When a neutral Al vacancy in ScGa3Al2N6 in P-4m2 (48-atom cell) is calculated with DSH, the calculated HOMO-LUMO gap is 1.980 eV, the net spin magnetization integrated over the cell is 1 μB and the largest on-site spin moment is 0.441 μB. When Al_Si in FeSi₂ in P4/mmm (1 in 36) is calculated with PBEsol, the D(E) averaged from about 0.4 eV below to about 0.4 eV above EF is 0.382 states/eV per atom. When Sr_Ba (16-fold site) in Ba₅Al₆ in P6̄m2 (1 in 15) is calculated with r2SCAN, the D(E) averaged from about 0.4 eV below to about 0.4 eV above EF is 0.635 states/eV per atom. We ran r2SCAN on Hᵢ⁰ in Sr₃AlO in Pm3̄m (40-atom cell) and found that its D(E) averaged from about 0.4 eV below to about 0.4 eV above EF is 0.588 states/eV per atom. When a slab cut parallel to the (010) plane of MgPd₃P (about 8 Å thick (on the ordered crystal's own axes), with Hg for the outermost Mg) is calculated with HISS+SOC, the D(E) averaged from about 0.2 eV below to about 0.2 eV above EF is 0.376 states/eV per atom. When RuIr3 in P63/mmc is calculated with MACE-MPA-0 (machine-learned potential), the mean atomic volume is 14.2 Å3/atom. We ran r2SCAN on the (112̄0) Ti₄GeC₂Bi surface in P6̄m2 (7.9 Å film) and found that its E_surf is 1.75 J/m². When the (010) AcBr₂I surface in Cmcm (12.2 Å film) is calculated with TASK, the electron affinity χ is 2.30 eV. When Pd8PtTe6 in P1 (far pair) is calculated with r²SCAN+SOC (remark: doubtful: it includes the strain energy of another functional's geometry), the pair interaction energy E_int (negative values indicate attraction) is 0.099 eV. We ran LDA on the (001) TiSnS₄ surface in P2₁/c (6.1 Å film) (remark: doubtful: the cells may differ in a second way, such as a distortion that only some of them made, so their differences needn't come from the stated change) and found that its calculated bandgap is 0.83 eV. When V_Cu⁰ (site 3 of 3) in Ti₅Cu₃Al₂ in P3m1 (40-atom cell) is calculated with r2SCAN, the D(E) averaged from about 0.4 eV below to about 0.4 eV above EF is 0.787 states/eV per atom. We ran r²SCAN+D3(BJ) on Zn_In (next to 1 In and 3 Te) in ordered InTe₀.₅Se₀.₅ in P6̄m2 (1 in 16) (remark: doubtful: the moment doesn't fit the electron count, so bands are partly filled on this k-mesh) and found that its net spin magnetization integrated over the cell is 0.557 μB and its largest on-site spin moment is 0.030 μB. We ran PBEsol on I_Cl (site 1 of 2) in Ag₂PbSnCl₆ in R3 (1 in 24) and found that its a-axis lattice constant is 7.127 angstrom, its cell length c is 18.46 angstrom, its average of the 4 shortest interatomic distances from the doping site is 3.006 angstrom and its volume change per atom is 1.544 %. When Fe_Ni (4-fold site) in Ca₂RhNi₃Sb₄ in C222 (1 in 9) is calculated with PBEsol, the D(E) averaged from about 0.4 eV below to about 0.4 eV above EF is 0.588 states/eV per atom, the spin polarization around the Fermi energy is -1.03 %, the net spin magnetization integrated over the cell is 2.326 μB and the largest on-site spin moment is 2.115 μB. When Si substituting for Sb in Mo5Sb4 in I4/m (1 in 12) is calculated with HSE06 (remark: doubtful: it includes the strain energy of another functional's geometry), the ΔE_sub is -0.54 eV. We ran PBEsol on the (101̄0) Ga₃N₂P surface in P31m (10.2 Å film) and found that its E_vac − E_VBM is 5.59 eV.